[r²SCAN] MnAgAl2 (P4/mmm), (110) surface, 5.9 Å film: maximum local spin moment = 3.736 Bohr magnetons
[HSEsol] Rb₂ReCl₆(111) surface (Fm-3m, cubic), 23.0 Å film (remark: not the ground state): maximum local spin moment = 2.103 Bohr magnetons
[r²SCAN] Rb₂MnCu₂Te₄, slab model of the (110) surface, about 8 Å thick (on the ordered crystal's own axes): maximum local spin moment = 3.833 Bohr magnetons
[r²SCAN+rVV10] orthorhombic CuGeO₃ (remark: not the ground state): maximum local spin moment = 0.688 Bohr magnetons
[HISS] Cs₂MnSnTe₄ (Fddd, orthorhombic): maximum local spin moment = 4.599 Bohr magnetons
[HSE06] CrAsTe(100) surface (Pca2₁, orthorhombic), 12.6 Å film: maximum local spin moment = 3.334 Bohr magnetons
[r²SCAN+rVV10] Sr₄FeSbO₈ (Cmmm, orthorhombic) (remark: not the ground state): maximum local spin moment = 4.026 Bohr magnetons
[r²SCAN] MnAlSi(010) surface (Pnma, orthorhombic), 7.6 Å film (remark: doubtful): maximum local spin moment = 3.372 Bohr magnetons
[HISS] CrPd2O6 (C2/m), sheet, 2 layers: maximum local spin moment = 1.836 Bohr magnetons
[HISS] CrNbCN (R3m, rhombohedral): maximum local spin moment = 2.505 Bohr magnetons
[mBEEF] Mg₂SiO₄ (Cmc2₁, orthorhombic), Ru(Si), 1 in 6 (remark: doubtful: differences from other cells or methods may come from unequal k-meshes, smearings or other settings): maximum local spin moment = 1.478 Bohr magnetons
[r²SCAN] Zn-kapellasite (H₆Cu₃ZnO₆Cl₂), Cr(Cu), 1 in 6 (remark: doubtful): maximum local spin moment = 2.586 Bohr magnetons
[r²SCAN+rVV10] CdCo2F6 (P-31m), (10-11) surface, 13.2 Å film: maximum local spin moment = 2.696 Bohr magnetons
[MS1] Na₂Li₂NpO₅ (Cm, monoclinic): maximum local spin moment = 1.099 Bohr magnetons
[PBEsol] Ba4HfO6 (R-3c), La substituting for Ba (6-fold site), 1 in 16: maximum local spin moment = 0.036 Bohr magnetons
[r²SCAN] RbSmC₂O₆ (C2/c, monoclinic): maximum local spin moment = 4.855 Bohr magnetons
[HISS] FeBi2F8 (C2/m), (010) surface, 3.7 Å film: maximum local spin moment = 3.567 Bohr magnetons
[HSE06] Zr₃GeO₈ (I-42m, tetragonal), Mo(Ge), 1 in 4 (remark: doubtful: differences from other cells or methods may come from unequal k-meshes, smearings or other settings): maximum local spin moment = 1.184 Bohr magnetons
[HSE06] Cs₂MoOCl₅ (I4mm, tetragonal): maximum local spin moment = 0.485 Bohr magnetons
[r²SCAN] monoclinic CoGeO₃(001) surface, 4.9 Å film: maximum local spin moment = 2.548 Bohr magnetons
[r²SCAN+rVV10] Sr₄IrO₆ (R-3c, rhombohedral): maximum local spin moment = 0.517 Bohr magnetons
[PBEsol] Pu₄O₄ICl₃ (I4mm, tetragonal): maximum local spin moment = 4.302 Bohr magnetons
[r²SCAN] Tl₂ReCl₂Br₄(110) surface (C2/m, monoclinic), 17.2 Å film (remark: not the ground state): maximum local spin moment = 2.039 Bohr magnetons
[optB88-vdW] MnFe₂Al (I4/mmm, tetragonal): maximum local spin moment = 2.090 Bohr magnetons